Q: What does HSE06 hybrid DFT give for Li4ZrTiN4 (space group Cm)?
A: The theoretical band gap is 2.50 eV.

Q: What does r2SCAN meta-GGA give for Na2RuVO6 (space group Fm-3m)?
A: The volume per atom is 10.7 Å3/atom.

Task: estimate the r2SCAN+rVV10 result for cubic perovskite CsCaCl3.
Answer: volume per atom 30.9 Å3/atom

Q: What does r2SCAN meta-GGA give for Th2In (space group I4/mcm)?
A: The bulk elastic modulus is 68 GPa.

Q: What does r2SCAN+U give for NiMnO(AsO4) (space group C2/c)?
A: The maximum atomic magnetic moment μ_max is 3.42 μ_B, the magnetisation μ0M is 0.25 T and the energetic preference for ferromagnetism over the lowest-lying alternative ordering is -8 meV per magnetic atom.

Q: What does r2SCAN meta-GGA give for Na2CuFeO4 (space group P21/m)?
A: The maximum atomic magnetic moment μ_max is 3.90 μ_B, the magnetisation μ0M is 0.00 T and the energetic preference for ferromagnetism over the lowest-lying alternative ordering is -16 meV per magnetic atom.

Task: estimate the DFT (PBE) result for Ta2OsB2 (space group P4/mbm).
Answer: formation energy from the elements -0.64 eV/atom

Task: estimate the r2SCAN meta-GGA result for Co3NiAlSi3 (space group R3).
Answer: volume per atom 10.9 Å3/atom

Task: estimate the r2SCAN meta-GGA result for Cu2ScAlS4 (space group I-4).
Answer: total magnetic moment per atom 0.00 μB per atom

Task: estimate the DFT (PBEsol) result for MgTi2Rh5Pd4 (space group Pmm2) (compare: mixture).
Answer: PBEsol equilibrium volume 14.17 Å3/atom and formation energy calculated with the PBEsol functional -0.566 eV/atom

Task: estimate the r2SCAN+U result for KFeBr3 (space group Pnma).
Answer: maximum atomic magnetic moment μ_max 3.62 μ_B, magnetisation μ0M 0.00 T and energetic preference for ferromagnetism over the lowest-lying alternative ordering -1 meV per magnetic atom
In experiments on it, the ordered moment is 3.7 μB (for Fe, neutron diffraction).

Task: estimate the DD-r2SCANH with spin-orbit coupling result for Cs2Te (space group Fm-3m).
Answer: theoretical band gap 3.43 eV
In the lab, Cs2Te (Pnma) shows a band gap of 3.3 eV.

Task: estimate the r2SCAN meta-GGA result for Mn3NiZnGa (space group Amm2).
Answer: crystallographic density Dx 7.23 g/cm³, decomposition energy (negative if stable) 35 meV atom⁻¹, E_coh 3.30 eV/atom and density of states at the Fermi energy 0.40 per eV per atom

Task: estimate the HSE06 hybrid DFT result for MgHfN2 (space group I41/amd).
Answer: volume per atom 11.2 Å3/atom

Task: estimate the r2SCAN meta-GGA result for ScZrBe4 (space group F-43m).
Answer: maximum atomic magnetic moment μ_max 0.30 μ_B, magnetisation μ0M 0.17 T, absolute value of the spin polarization at EF 54 % and energetic preference for ferromagnetism over the lowest-lying alternative ordering 3 meV per magnetic atom

Task: estimate the r2SCAN meta-GGA result for MnNi2Be (space group Fm-3m).
Answer: formation energy from the elements -0.29 eV/atom